DFT (PBE) run on NaSbF6 (Fm-3m), -0.8% uniaxial strain along [110] finished: electron effective mass = 0.91 m_0